First-principles data

Within DFT (PBEsol), Pd₂LiCd₅ (Cmmm, No. 65) is found to have a formation energy from the elements of -0.31 eV per atom. AuMnSb (P4/nmm) was studied in AM05 (remark: not the ground state), where its formation energy from the elements equals 0.29 eV per atom. Within DFT (PBEsol), NbMoAl₁₀ (P312, No. 149) is found to have a formation energy from the elements of -0.23 eV per atom. Sr2LuFeO6 (Fm-3m) was studied in hybrid DFT (HSE06) (remark: not the ground state), where its formation energy from the elements equals -2.47 eV per atom.